At the optB88-vdW//rev-vdW-DF2 level, the reaction HCOOH* → CHOH* + O* on Ru(0001) precovered with 1.3 dmpd per nm² (1.59 nm² cell, dmpd: 2,4-dimethylpentadienyl) (remark: the same calculation in rev-vdW-DF2 missed its lab check on clean surfaces' barriers; an adsorbed state may be short-lived) shows a reverse E$_a$ relative to isolated adsorbed products of 0.98 eV.